We ran ωB97M-V/SMD//B3LYP-D4 on the third intermediate in the aqueous cleavage of the Ta-O bond of TaO(OH)2-OTaO(OH)2 (a cluster model of Ta2O5) by HF2⁻ (4 further explicit waters, etchant at 1 mol/L, a path on which the metal first binds the new group; at this point: with the bond whole and a new group other than water on the metal) and found that its Wiberg bond order (WBO) of the tantalum–oxygen bond to the leaving group is 0.51, its IAO atomic charge at the Ta centre is 2.05 e and its q_IAO(leaving O) is -0.83 e.
We ran ωB97M-V/SMD//B3LYP-D4 on INT1 for aqueous HF2⁻/NH4⁺-mediated Ta–O cleavage in TaO(OH)2–OTaO(OH)2 (Ta2O5 cluster model) (3 further explicit waters, etchant at 1 mol/L, its parts already together, a path on which the metal first binds the new group; at this point: with the bond whole and a new group other than water on the metal) and found that its Wiberg bond order (WBO) of the tantalum–oxygen bond to the leaving group is 0.65.